Calculated properties

At the r2SCAN meta-GGA level, Ge5Se5S [Cm] (remark: doubtful: it includes the strain energy of another functional's geometry) shows an energy of mixing from Ge5Se6 and Ge5S6 in the C2/m structure of -0.999 meV/atom. At the r2SCAN meta-GGA level, the (110) surface of MgPd2Sb [Fm-3m] (6.8 Å film) shows a mean distance to the nearest neighbour of 2.714 Å, a distance between the film's outermost nuclei of 4.931 Å and a shortest distance between two atoms of 2.616 Å. According to GGA-PBEsol, the (10-11) facet of In6Cu7 [R-3m] (13.3 Å slab) has a surface energy of 0.80 J/m2. According to HISS, the (001) facet of RuMo5Nb6 [Immm] (20.3 Å slab) has a density of states within about 0.2 eV of the Fermi level of 0.552 states/eV per atom. At the PBEsol+DMFT level, CrPd2Ag [P4/mmm] shows a largest lasting moment of a d shell in the paramagnet of 4.375 μB and a largest instantaneous moment of a d shell of 4.457 μB. According to HSE03, ordered ZrSe0.25S0.75 [C2] (remark: doubtful: the gap is so narrow that the bands may be crossed or inverted) has a computed band gap of 0.13 eV. At the HSE12s level, Co2KSe2 [I4/mmm] (remark: doubtful) shows a volume of 22.6 Å³/atom. At the r2SCAN+SOC level, the (11-20) facet of TlYGeBr6 [P312] (7.2 Å slab) (remark: doubtful: it includes the strain energy of another functional's geometry) shows a surface energy of 0.14 J/m2. According to r2SCAN meta-GGA, neutral Ag on the Rh site in AgRhCa2N [P4/mmm] (supercell of 30 atoms) has a mean outward shift of the defect site's first shell of neighbours of 0.091 Å and a largest shift of a host atom of 0.095 Å. At the MACE-MPA-0 (machine-learned potential) level, ordered Mg0.5Zn0.5Se0.75Te0.25 [Cm] shows a lowest optical phonon at the zone centre (negative if imaginary) of 48.25 cm⁻¹. According to HSE06 hybrid DFT, a neutral C monovacancy (next to 3 Hf and 3 Sc) in HfSc3C2S2 [P3m1] (supercell of 32 atoms) has a density of states within about 0.4 eV of the Fermi level of 0.226 states/eV per atom. At the SevenNet-0 (machine-learned potential) level, As-site Ni (site 1 of 3) in ordered MoAs0.75P0.25 [Pm] (1 out of 12) shows a substitution energy of 1.69 eV. According to MACE-MPA-0 (machine-learned potential), Ni4PtPd3Fe6 [P1] has a transverse speed of sound in a polycrystal of 2.537 km/s and an elastic Debye temperature of 360.9 K. According to WC, CrNb4Si3 [I4/mcm] has a computed band gap of 0.00 eV. According to GGA-PBEsol, a neutral Ti monovacancy in Mn2Ti [Fd-3m] (supercell of 24 atoms) has a density of states within about 0.4 eV of the Fermi level of 1.316 states/eV per atom, a net spin moment of the cell of 0.000 μB and a largest spin moment on one atom of 0.000 μB. According to r2SCAN meta-GGA, a neutral Cr monovacancy in Ni9Fe2Cr [P4/mmm] (48-atom supercell, referenced to the pure elements) has a defect formation energy of 1.47 eV.